Computed values

According to r²SCAN, trigonal Hf₃VGa₂N₂ [P3m1] has a density of states at the Fermi energy including spin-orbit interaction of 0.28 per eV per atom.

At the r²SCAN level, monoclinic NaCrP₂S₆ [P2₁/c] shows a P–S nearest-neighbor distance of 1.96 Å, a Cr–S nearest-neighbor distance of 2.41 Å and a Na–S nearest-neighbor distance of 2.88 Å.

At the r2SCAN+rVV10 level, triclinic C₁₅H₁₄N₂OSe [P-1] shows an avg. Bader vol. (C) of 10.1 Å3, an avg. Bader vol. (H) of 6.4 Å3, an avg. Bader vol. (O) of 15.6 Å3, an avg. Bader vol. (N) of 10.8 Å3 and an avg. Bader vol. (Se) of 38.0 Å3.

At the r2SCAN+rVV10 level, monoclinic Cs₂TiTe₂S [C2/m] shows a Cs 5p orbital occupancy per atom of 6.0, a VBM-referenced center of mass of the occupied Cs 5p partial DOS of -7.98 eV, a Ti 3d orbital occupancy per atom of 2.7, a VBM-referenced center of mass of the occupied Ti 3d partial DOS of -1.78 eV, a Te 5s orbital occupancy per atom of 1.8 and a VBM-referenced center of mass of the occupied Te 5s partial DOS of -9.59 eV.

At the r²SCAN level, monoclinic V₂W₂Al [C2/m] shows a V_zz(Al) of 1.69 ×10²¹ V/m², an aluminum electric field gradient (EFG) asymmetry parameter of 0.38, a magnitude of C_Q(Al) of 6.00 MHz and a highest zero-field quadrupole resonance frequency of the Al nuclei of 1.75 MHz.

At the r²SCAN level, tetragonal Ag₄Au₄In [I4/mmm] shows an average QTAIM charge of Ag of 0.14 e, an average QTAIM charge of Au of -0.34 e and an average QTAIM charge of In of 0.81 e.

According to r²SCAN, hexagonal PrZnSn [P6₃/mmc] has a CIE L* of 75, a CIELAB a* (+ red, − green) of 3, a yellowness (b*) of -2 and a chroma C* of 3.

According to r²SCAN, turquoise (CuAl₆(PO₄)₄(OH)₈·4H₂O) has a net magnetization of 0.025 T.

According to r²SCAN, orthorhombic Y₄Pd₃Zn [Pmm2] has a single-crystal elastic constant C44 of 35.3 GPa, a single-crystal elastic constant C55 of 18.7 GPa and a single-crystal elastic constant C66 of 36.7 GPa.

At the r2SCAN+U level, rhombohedral Ni₃Cr₂Ti(PO₄)₆ [R3] shows a net magnetization of 0.056 T and a spin polarization of the density of states at the Fermi level of 100 %.

According to r2SCAN shifted to the HSE06 gap, monoclinic CeTaO₄Br [C2/m] has a static index of refraction (electronic only) of 2.22, an electronic contribution to the dielectric constant of 4.91, a refractive index at a wavelength of 589 nm of 2.62, a long-wavelength birefringence of 0.263, a birefringence at 589 nm of 1.007 and a photon energy hν at the 1 per micron onset of direct absorption of 1.87 eV.

According to r2SCAN+rVV10, monoclinic Sm₂TbIn₃Te₆ [C2/m] has a Tb–Te nearest-neighbor distance of 3.10 Å, a Sm–Te nearest-neighbor distance of 3.13 Å and an In–Te nearest-neighbor distance of 3.36 Å.